With DD-PBE0 on HSE06 geometries, we obtain for the V_O–Al_Hf complex in polar orthorhombic HfO2 (Pca2_1, #29) (charge +2, spin 1/2, on the O site with 4 Hf at a mean 2.18 Å, about C1 symmetry, nucleus: Hf with 7 O at 2.01 to 2.32 Å, 2.32 Å from the atom with the most spin) (remark: the electron may be partly the host's own; the isotropic part lacks core polarization) an isotropic component of the ¹⁷⁷Hf hyperfine tensor of -6.63 MHz and a dipolar ¹⁷⁷Hf hyperfine coupling constant T (A∥ = a_iso + 2T) of 0.30 MHz. Calculations on the W_Hf–Si_Hf complex in HfO4Zr (Pc, #7) (polar orthorhombic phase, Hf and Zr in alternate (001) planes, charge 0, spin 1, about C1 symmetry, nucleus: Hf with 7 O at 2.03 to 2.30 Å, 3.74 Å from the atom with the most spin) with HSE06 (remark: hardly checked against measurements for such a metal; the isotropic part lacks core polarization) yield an isotropic component of the ¹⁷⁷Hf hyperfine tensor of 3.31 MHz and a dipolar ¹⁷⁷Hf hyperfine coupling constant T (A∥ = a_iso + 2T) of 0.28 MHz. With r2SCAN on HSE06 geometries, we obtain for Hf_Mg in MgO (charge 0, spin 1, about C2h symmetry, nucleus: Hf with 6 O at 2.19 to 2.22 Å, part of the defect and with the most spin) (remark: hardly checked against measurements for such a metal; the orbital term is left out, and may be large; the isotropic part lacks core polarization) an isotropic component of the ¹⁷⁷Hf hyperfine tensor of 25.7 MHz and a dipolar ¹⁷⁷Hf hyperfine coupling constant T (A∥ = a_iso + 2T) of 2.77 MHz. With r2SCAN on HSE06 geometries, we obtain for the Hf_Al–Hf_Al complex in alpha-Al2O3 (R-3c, #167) (charge -1, spin 1/2, about Ci symmetry, nucleus: Hf with 6 O at 2.07 to 2.21 Å, part of the defect and with the most spin, mean of 2 alike) (remark: hardly checked against measurements for such a metal; the orbital term is left out, and may be large; the isotropic part lacks core polarization) an isotropic component of the ¹⁷⁷Hf hyperfine tensor of 20.0 MHz and a dipolar ¹⁷⁷Hf hyperfine coupling constant T (A∥ = a_iso + 2T) of -7.47 MHz. Calculations on the Al_Si–Al_Si complex in hafnon (HfO4Si) (charge -1, spin 1/2, about Cs symmetry, nucleus: Hf with 8 O at 2.07 to 2.32 Å, 2.19 Å from the atom with the most spin) with DD-PBE0 on HSE06 geometries (remark: this charge is never the stable one; the isotropic part lacks core polarization) yield an isotropic component of the ¹⁷⁷Hf hyperfine tensor of -15.5 MHz and a dipolar ¹⁷⁷Hf hyperfine coupling constant T (A∥ = a_iso + 2T) of -0.79 MHz.